GGA-PBEsol predicts that the band of the O-H stretch of OH bonded to two Hf (one mode per cell) at the reacting site before the step O-H* + O-MoO2Cl* → (O)2MoO2* + HCl (earlier: MoO2Cl2 binds at O-H and loses Cl as HCl) on hydroxylated m-HfO<sub>2</sub>(001) with 7.6 bridging OH/nm² (1.1 nm² per periodic cell) has an average length of the bonds undergoing the stretching vibration of 0.970 angstrom.